Cu2MgGeTe4 [No. 121] | r2SCAN+rVV10 | Cu-projected ⟨ωph⟩ 126 cm^-1 | Mg-projected ⟨ωph⟩ 225 cm^-1 | Ge-projected ⟨ωph⟩ 176 cm^-1 | Te-projected ⟨ωph⟩ 112 cm^-1
MnInTaO6 [P42nm] | r2SCAN+U and HSE06 | frequency of the strongest IR mode 434 cm^-1 | absolute infrared intensity of the most intense band 2732 km/mol | sum of IR intensities 12481 km/mol | highest LO frequency of the IR-active modes 809 cm^-1
SrRu4Sb12 [No. 204] | DFT (r2SCAN) | average linear CTE at 1000 K 9.9 10⁻⁶/K | average linear CTE at 1300 K 10.1 10⁻⁶/K
NbIrSi [No. 62], free carriers (electrons) | HSE06 + SOC | maximum PF/τ at 300 K 0.31 ×10¹⁰ W/(m K² s) | maximum PF/τ at 600 K 0.54 ×10¹⁰ W/(m K² s) | maximum PF/τ at 900 K 0.67 ×10¹⁰ W/(m K² s)
CsTlO2 [No. 166] | DFT (r2SCAN) | Cs c-axis RMS displacement at 298 K 0.128 Å | root-mean-square displacement of cesium perpendicular to the c axis at 298 K 0.100 Å | Tl c-axis RMS displacement at 298 K 0.092 Å | root-mean-square displacement of thallium perpendicular to the c axis at 298 K 0.083 Å | O c-axis RMS displacement at 298 K 0.098 Å | root-mean-square displacement of oxygen perpendicular to the c axis at 298 K 0.105 Å
Y5Co2O12 [P1] | r2SCAN+U | √⟨u_a²⟩ of Y at 298 K 0.062 Å | rms displacement of Y along the b axis at 298 K 0.060 Å | Y c-axis RMS displacement at 298 K 0.063 Å | √⟨u_a²⟩ of Co at 298 K 0.053 Å | rms displacement of Co along the b axis at 298 K 0.054 Å | Co c-axis RMS displacement at 298 K 0.057 Å
ZnO [P63mc], holes | r2SCAN + SOC (remark: The undoped crystal's own electrons and holes change the coefficient by 10 μV/K or more up to 10¹⁸ per cm³ at 900 K, and the second set's often at heavier doping and lower temperature too. Those values hang on the gap, and on giving electrons and holes the same relaxation time. r2SCAN usually makes a gap too narrow. HSE06 gives these bands a gap of 2.43 eV) | thermoelectric power (TEP) at 600 K with doping of 1e+18 per cubic centimetre 741 μV/K | thermoelectric power (TEP) at 600 K with doping of 1e+19 per cubic centimetre 543 μV/K | thermoelectric power (TEP) at 600 K with doping of 1e+20 per cubic centimetre 347 μV/K | thermoelectric power (TEP) at 600 K with doping of 1e+21 per cubic centimetre 166 μV/K
MgBe2P2 [No. 164], free carriers (electrons) | HSE06 + SOC | maximum PF/τ at 900 K with a Seebeck coefficient of at least 100 μV/K in magnitude 25 ×10¹⁰ W/(m K² s)
CaMg2Zn9 [No. 166] | DFT (r2SCAN) | plasma energy ħω_p 5.2 eV | rms Fermi velocity 0.79 ×10⁶ m/s | spin-summed Fermi-level DOS 0.27 per eV per atom | electron–phonon mass-enhancement parameter λ 0.36 | transport EPC parameter 0.35 | λtr-weighted median phonon energy 15 meV
Li2C6H4O8S2·2H2O [No. 2] | r2SCAN+rVV10 (remark: without LO-TO splitting) | highest-frequency Γ mode without LO–TO splitting 3552 cm^-1
Hf2ON2 [I4/mmm] | DFT (r2SCAN) | temperature coefficient of the conduction band edge at 300 K (fixed lattice) -0.10 meV/K | CBM ZPR (fixed lattice) -103 meV | fixed-lattice ΔE_CBM(300 K) -116 meV
MnZrTe3 [No. 11] | r2SCAN+rVV10 | one-dimensional r.m.s. amplitude of vibration of manganese atoms at 0 K 0.053 Å | one-dimensional r.m.s. amplitude of vibration of zirconium atoms at 0 K 0.038 Å | one-dimensional r.m.s. amplitude of vibration of tellurium atoms at 0 K 0.038 Å
MgHg2Cd2Se5 [No. 119], holes | r2SCAN + SOC (remark: The undoped crystal's own electrons and holes change the coefficient by 10 μV/K or more up to 10¹⁸ per cm³ at 600 K and up to 10¹⁹ at 900 K, and the second set's often at heavier doping and lower temperature too. Those values, of which some even have their sign reversed, hang on the gap, and on giving electrons and holes the same relaxation time. r2SCAN usually makes a gap too narrow. HSE06 gives these bands a gap of 0.86 eV) | thermoelectric power (TEP) at 600 K with doping of 1e+18 per cubic centimetre 378 μV/K | thermoelectric power (TEP) at 600 K with doping of 1e+19 per cubic centimetre 421 μV/K | thermoelectric power (TEP) at 600 K with doping of 1e+20 per cubic centimetre 235 μV/K | thermoelectric power (TEP) at 600 K with doping of 1e+21 per cubic centimetre 81 μV/K
ScInS2 [No. 166], holes | r2SCAN + SOC (remark: The undoped crystal's own electrons and holes change the coefficient by 10 μV/K or more up to 10¹⁸ per cm³ at 600 K and up to 10¹⁹ at 900 K, and the second set's often at heavier doping and lower temperature too. Those values hang on the gap, and on giving electrons and holes the same relaxation time. r2SCAN usually makes a gap too narrow. HSE06 gives these bands a gap of 0.82 eV) | thermoelectric power (TEP) at 900 K with doping of 1e+18 per cubic centimetre 210 μV/K | thermoelectric power (TEP) at 900 K with doping of 1e+19 per cubic centimetre 302 μV/K | thermoelectric power (TEP) at 900 K with doping of 1e+20 per cubic centimetre 146 μV/K
CdSiN2 [Pna21] | DFT (r2SCAN) | √⟨u_a²⟩ of Cd at 298 K 0.076 Å | rms displacement of Cd along the b axis at 298 K 0.071 Å | Cd c-axis RMS displacement at 298 K 0.074 Å | √⟨u_a²⟩ of Si at 298 K 0.055 Å | rms displacement of Si along the b axis at 298 K 0.054 Å | Si c-axis RMS displacement at 298 K 0.054 Å
ScGa3N4 [No. 8], holes | HSE06 + SOC | thermoelectric power (TEP) at 600 K with doping of 1e+18 per cubic centimetre 764 μV/K | thermoelectric power (TEP) at 600 K with doping of 1e+19 per cubic centimetre 566 μV/K | thermoelectric power (TEP) at 600 K with doping of 1e+20 per cubic centimetre 368 μV/K | thermoelectric power (TEP) at 600 K with doping of 1e+21 per cubic centimetre 179 μV/K